DFT results

Compound & System & Functional & Remark & Equilibrium charge state at EF = E_VBM of Si [e] & Stable charge state with the Fermi level at the conduction band minimum of Si [e] \\
\hline
interstitial hydrogen near the SiO₂/Si(110) heterointerface & 0.1 Å into the Si from interface 2, bonded to 2 Si at charge +1, bonded to 1 Si at charge -1 & r2SCAN & one site in one model; shallow levels aren't counted; its depth differs with its charge & 1 & -1 \\
an N vacancy near the interface of Si3N4 on Si(001) & 0.1 Å into the Si from interface 1, at a site bonded to 3 Si & HISS & one site in one model; shallow levels aren't counted & 1 & -1 \\